Computed values

A C atom (bonded to H, 2 C and Co; one of 5 alike) of intact adsorbed CoCp(CO)2 on F-terminated m-HfO2(-111) (18.3 F nm⁻²) (at a coverage of 0.76/nm²) was studied in r2SCAN ΔSCF on r2SCAN+rVV10 geometries (remark: its lab check passed, but had no case like this; the surface is metastable, as it has a lower form; a bond of the surface opens), where its BE(C 1s) relative to E_vac of the surface prior to adsorption (single-line experimental calibration) equals 290.93 eV.
A C atom (in C5H12AlO; bonded to 3 H and Al) of reacted AlMe2(OiPr) (split into C5H12AlO (on Ta) and H (on Ta)) on bare (110)-oriented tantalum surface (at a coverage of 0.81/nm²) was studied in RPBE ΔSCF on r2SCAN+rVV10 geometries (remark: its lab check passed, but had no case like this; other products may be lower; a charge-transfer final state, so the main line may lie higher), where its C 1s BE (vs. E_F, one-point calibration to experiment) equals 283.81 eV.
Within r2SCAN ΔSCF on r2SCAN+rVV10 geometries, a C atom (bonded to H, 2 C and Ga; one of 3 alike) of intact adsorbed Ga(iPr)3 on silanol-terminated SiO2 (α-cristobalite, (101) face) with 4.9 single ≡Si–OH sites per nm² (at a coverage of 0.61/nm²) (remark: its lab check passed, but had no case like this) is found to have a BE(C 1s) relative to E_vac of the surface prior to adsorption (single-line experimental calibration) of 288.78 eV.
Within r2SCAN ΔSCF on r2SCAN+rVV10 geometries, a C atom (in C3H7O; bonded to 3 H and C; C-C 1.52 Å) of reacted iPrOH (split into C3H7O (on Ga) and H (on N)) on bare, unpassivated (10-10) GaN (at a coverage of 1.01/nm²) (remark: its lab check passed, but had no case like this; other products may be lower) is found to have a BE(C 1s) relative to E_vac of the surface prior to adsorption (single-line experimental calibration) of 289.29 eV.
A C atom (in C6H14N; bonded to H, N and 2 C; one of 2 alike) of the adsorbed product of the step SiH3(NiPr2) → SiH3* + NiPr2* on bare, unpassivated (110) GaAs (at a coverage of 0.74/nm²) was studied in HSE06 ΔSCF on r2SCAN+rVV10 geometries (remark: its lab check passed, but had no case like this; the product may have lower forms), where its BE(C 1s) relative to E_vac of the surface prior to adsorption (single-line experimental calibration) equals 289.78 eV.
Within PBEsol ΔSCF on r2SCAN+rVV10 geometries, a C atom (in C2H6AlO; bonded to 3 H and O) of the adsorbed product of the step O-AlMe2* + H2O2 → O-AlMe(OMe)* + H2O (earlier: AlMe3 monomer binds at O-H and loses Me as CH4) on hydroxylated α-Al2O3(0001), with 15.3 bridging OH per nm² (coverage 0.73 per nm²) (remark: its lab check passed, but had no case like this; the product may have lower forms) is found to have a BE(C 1s) relative to E_vac of the surface prior to adsorption (single-line experimental calibration) of 290.43 eV.
A C atom (bonded to 3 H and C; C-C 1.51 Å) of intact adsorbed acetylacetone (enol) on bare (111)-oriented platinum surface (at a coverage of 0.94/nm²) was studied in RPBE ΔSCF on r2SCAN+rVV10 geometries (remark: its lab check passed, but had no case like this), where its C 1s BE (vs. E_F, one-point calibration to experiment) equals 284.12 eV.
Within r2SCAN ΔSCF on r2SCAN+rVV10 geometries, a C atom (bonded to 3 H and N; C-N 1.46 Å) of intact adsorbed SiH2(NMe2)2 on O-precovered Ru(0001) (0.25 ML, hcp sites, 2×2) (at a coverage of 0.99/nm²) (remark: its lab check passed, but had no case like this; at best metastable, as a reacted form is lower; a bond of the surface opens) is found to have a C 1s BE (vs. E_F, one-point calibration to experiment) of 285.11 eV.
A C atom (bonded to 2 H, N and C; C-N 1.46 Å, C-C 1.53 Å; one of 2 alike) of intact adsorbed Hf(NEtMe)4 on clean Si(100)-p(2×2) with buckled dimers (at a coverage of 0.42/nm²) was studied in HSE06 ΔSCF on r2SCAN+rVV10 geometries (remark: its lab check passed, but had no case like this), where its BE(C 1s) relative to E_vac of the surface prior to adsorption (single-line experimental calibration) equals 290.57 eV.
A C atom (in C11H24N3Zr; bonded to H, 2 C and Zr; one of 5 alike) of reacted ZrCp(NMe2)3 (turned into C11H24N3Zr (with H from the slab, on O)) on (0001) face of beta-Si3N4 bearing 6.0 OH and 6.0 NH species per square nanometre (at a coverage of 0.67/nm²) was studied in r2SCAN ΔSCF on r2SCAN+rVV10 geometries (remark: its lab check passed, but had no case like this; the surface is metastable, as it has a lower form; other products may be lower), where its BE(C 1s) relative to E_vac of the surface prior to adsorption (single-line experimental calibration) equals 289.80 eV.
Within r2SCAN ΔSCF on r2SCAN+rVV10 geometries, a C atom (in C3H9Si; bonded to 3 H and Si; C-Si 1.88 Å) of reacted SiMe3Cl (split into C3H9Si (on O) and Cl (on Sn)) on SnO2(110) (rutile, clean surface) (at a coverage of 0.78/nm²) (remark: its lab check passed, but had no case like this; other products may be lower) is found to have a BE(C 1s) relative to E_vac of the surface prior to adsorption (single-line experimental calibration) of 290.12 eV.
Within HSE06 ΔSCF on r2SCAN+rVV10 geometries, a C atom (in C5MoO5; bonded to O and Mo; one of 5 alike) of reacted Mo(CO)6 (split into C5MoO5 (on Ge and Si) and CO (on Si)) on (100)-oriented Si0.5Ge0.5 with a bare surface (tilted dimers, p(2×2) superstructure) (at a coverage of 0.82/nm²) (remark: its lab check passed, but had no case like this; one random arrangement of the alloy; other products may be lower; less sure, as electrons probably drifted into a level that the hole pulls down) is found to have a BE(C 1s) relative to E_vac of the surface prior to adsorption (single-line experimental calibration) of 291.96 eV.
Within PBEsol ΔSCF on r2SCAN+rVV10 geometries, a C atom (bonded to 2 H, N and C; one of 4 alike) of intact adsorbed Hf(NEtMe)4 on hydroxylated m-ZrO2(-111) at a bridging OH coverage of 4.5 nm⁻² (at a coverage of 0.75/nm²) (remark: its lab check passed, but had no case like this; at best metastable, as a reacted form is lower; a bond of the surface opens) is found to have a BE(C 1s) relative to E_vac of the surface prior to adsorption (single-line experimental calibration) of 289.68 eV.
A C atom (bonded to 3 H and N; one of 2 alike) of intact adsorbed SiH3(NMe2) on bare MgO(100) (coverage 0.71 per nm²) was studied in PBEsol ΔSCF on r2SCAN+rVV10 geometries (remark: its lab check passed, but had no case like this), where its BE(C 1s) relative to E_vac of the surface prior to adsorption (single-line experimental calibration) equals 289.99 eV.
Within RPBE ΔSCF on r2SCAN+rVV10 geometries, a C atom (in C9H21O3Ti; bonded to 3 H and C; one of 6 alike) of the adsorbed product of the step Ti(OiPr)4 → Ti(OiPr)3* + OiPr* on bare, unpassivated (100) TiN (at a coverage of 0.86/nm²) (remark: its lab check passed, but had no case like this; not fully relaxed in its magnetic state; the product may have lower forms; the hole is probably overscreened in this small cell) is found to have a C 1s BE (vs. E_F, one-point calibration to experiment) of 286.11 eV.
Within LAK ΔSCF on r2SCAN geometries, a C atom (bonded to 6 Ti at 2.03 to 2.16 Å; 4.1 Å from the defect's centre; 2.0 Å into the electrode from the electrode's outer plane) at N on C's site (2.1 Å into the electrode from the electrode's outer plane) in a stack of monoclinic HfO2(001) slab confined between the (001) faces of two Ti3AlC electrodes (remark: atoms' shifts narrowly missed their lab check; one small model of the interface; the stack's own moments are left out) is found to have a Fermi-level-referenced C 1s binding energy (calibrated with one measured line) of 282.05 eV and a C 1s core-electron binding energy (CEBE) minus its mean inside the electrode without the defect of 0.05 eV.